Computed values

slab model of the orthorhombic Pca21 ZrO2 (111) surface (free-standing, 6 cation layers), polar axis c, with 1 × (OH⁻ added on the positive face and H⁺ added on the negative face), doped with 2 Al for Zr and 1 O vacancy per 46 Å² cell, dopants in the outermost cation layer at the polarization's negative face by r²SCAN+rVV10 (remark: not checked against measurements; includes a lasting rearrangement of the host) -> ⟨ECoN⟩ of Al 4.0, average bond length around aluminum 1.789 Å, mean Al Bader charge 2.48 e, d_min(Al–Al) 2.98 Å, nearest oxygen vacancy–aluminum distance 2.64 Å, change in bond vectors far from the dopant atoms (mean) 0.01 Å
substrate-free HfO2 film 6 cation layers thick, cut parallel to the (001) plane of the antipolar Pbca crystal, indexed on a 10.0 × 5.2 × 5.0 Å cell, bare, doped with 2 Al for Hf and 1 O vacancy per 52 Å² cell, dopants in the second cation layer by r²SCAN+rVV10 (remark: not checked against measurements; includes a move of the O vacancy to the surface) -> ⟨ECoN⟩ of Al 4.45, average bond length around aluminum 1.832 Å, mean Al Bader charge 2.50 e, d_min(Al–Al) 3.17 Å, nearest oxygen vacancy–aluminum distance 2.63 Å, change in bond vectors far from the dopant atoms (mean) 0.05 Å